First-principles data

tetragonal ScZrBi (space group I4/mmm) was studied in AM05 (remark: doubtful: it includes the strain energy of another functional's geometry), where its enthalpy of formation equals -0.5 eV per atom. orthorhombic TiVO<sub>4</sub> (space group Pmn2<sub>1</sub>) (with the lattice vectors of VWO<sub>4</sub>) was studied in DFT-PBEsol, where its B<sub>0</sub> equals 100 GPa. tetragonal TiGe<sub>2</sub> (titanium digermanide) (space group I4/mmm) was studied in r2SCAN+SOC, where its DOS near E<sub>F</sub> (about ±0.2 eV) equals 0.869 states/eV per atom and its mean magnitude of the group velocity on the Fermi surface equals 4.535 10⁵ m/s. Within PET-OMAD-S (machine-learned potential), trigonal In<sub>5</sub>AlAs<sub>4</sub>Sb<sub>2</sub> (space group P3m1) is found to have a lowest zone-center optical phonon frequency (negative if imaginary) of 24.95 cm^-1. Within DFT-HSE06, In2Al3AsP4 (space group R3m) (+1.6% biaxial strain in the (0001) plane) is found to have an average volume per atom of 24 A^3/atom. triclinic C<sub>2</sub>H<sub>9</sub>N<sub>5</sub>S<sub>7</sub> (space group P-1) was studied in HLE17 (remark: doubtful), where its conduction-band effective mass equals 3.60 mₑ. Within DFT-HSE06, Cu6V2S4TeSe3 (space group Cm) (+0.5% biaxial strain in the (001) plane) is found to have a calculated bandgap of 1.6 eV. Within DFT-HSE06, monoclinic Cu<sub>2</sub>GeSn<sub>3</sub>O<sub>6</sub> (space group Cm) is found to have a ⟨d⟩ from the Cu site to its 4 NNs of 2.263 Å. monoclinic K<sub>2</sub>SiS<sub>3</sub> (potassium metathiosilicate) (space group C2/m) was studied in DFT-PBEsol, where its conduction-band effective mass equals 0.84 mₑ. Within HSE06+D3, rhombohedral C<sub>4</sub>F<sub>6</sub> (space group R-3m) (P = 1.5 GPa) is found to have a calculated smallest direct gap of 7.639 eV. rhombohedral Ti<sub>2</sub>Co<sub>3</sub>Ir (space group R-3m) (+1.12% [11-20]/[0001] shear strain) was studied in DFT (LDA), where its calculated bandgap equals 0.0 eV. Within DFT-HSE06, orthorhombic MnFe<sub>3</sub> (space group Pmma) (+3% [100] uniaxial strain) is found to have a calculated bandgap of 0.0 eV. TiPt2Al (space group P4/mmm) was studied in EAM (force field) (remark: doubtful: it relaxed to a cell whose proportions differ from the given one's by over 8%; without LO-TO splitting), where its ω<sub>max</sub>(Γ) equals 276 cm^-1. Within DFT-r2SCAN, orthorhombic HfTiAu<sub>8</sub>Zn<sub>6</sub> (space group Cmmm) (uniaxially strained by +2.4% along [100], zero transverse strain) is found to have a DOS near E<sub>F</sub> (about ±0.4 eV) of 0.427 states/eV per atom, an E<sub>strain</sub> of 4.677 meV atom⁻¹ and a stress along the uniaxial loading direction (positive for tension) of 3.750 GPa. Within PBEsol+D3(BJ), orthorhombic AuI (aurous iodide) (space group Cmcm) (remark: doubtful: it relaxed to a cell whose proportions differ from the given one's by over 8%) is found to have a G<sub>Hill</sub> of 12.56 GPa, an E<sub>Hill</sub> of 32.25 GPa and a VRH Poisson's ratio of 0.284. tetragonal MoSiC<sub>2</sub> (space group P-4m2) was studied in DFT-r2SCAN, where its lowest zone-center optical phonon frequency (negative if imaginary) equals 213.6 cm^-1.